At the r²SCAN level, a Mg11BeSnSi11As24(-221) slab [P1, #1] shows a surface energy per unit area of 0.73 J/m^2.

At the r²SCAN level, a Nb3AsS6(0001) slab [P6_322, #182] (same facet, different termination) shows a surface energy per unit area of 0.44 J/m^2.

At the r²SCAN+U+rVV10 level, a CuTcO4(10-13) slab [P6_3mc, #186] (remark: perhaps lowered by a distortion) shows a surface energy per unit area of 0.43 J/m^2.

According to r²SCAN, the (01-12) surface of Zr5Al2C3 [R-3m] has a surface energy per unit area of 1.80 J/m^2.

At the r²SCAN level, a Be7C2N2(331) slab [Fd-3m, #227] shows a surface energy per unit area of 1.76 J/m^2.

At the r²SCAN level, a niobium arsenide(11-22) slab [P-6m2, #187] shows a surface energy per unit area of 2.04 J/m^2.

At the r²SCAN+rVV10 level, a Pb2PtSn3O12(10-2) slab [P2/c, #13] shows a surface energy per unit area of 1.50 J/m^2.

According to r²SCAN+rVV10, a thallium(I) tungstate(001) slab [P-1, #2] (same facet, different termination) (remark: perhaps lowered by a distortion) has a surface energy per unit area of 0.33 J/m^2.

According to r²SCAN+rVV10, a BaAg2SiS4(101) slab [I222, #23] has a surface energy per unit area of 0.63 J/m^2.

At the r²SCAN level, a Zr5Ir3Au7(112) slab [Imm2, #44] shows a surface energy per unit area of 1.43 J/m^2.

According to r²SCAN, a BeAl2SiO6(110) slab [Cmcm, #63] has a surface energy per unit area of 1.26 J/m^2.

According to r²SCAN+rVV10, an Ag2HgSiO4(100) slab [Fmm2, #42] has a surface energy per unit area of 0.67 J/m^2.

At the r²SCAN level, a Ta3Al3C(110) slab [Fd-3m, #227] shows a surface energy per unit area of 2.26 J/m^2.

At the PBEsol level, a CsSc2S3(0001) slab [P-3m1, #164] shows a surface energy per unit area of 0.35 J/m^2.

At the r²SCAN+rVV10 level, an YIn30MoSe40S8(010) slab [P1, #1] shows a surface energy per unit area of 0.51 J/m^2.

At the r²SCAN level, a chromium arsenide(20-21) slab [P6_3/mmc, #194] shows a surface energy per unit area of 1.47 J/m^2.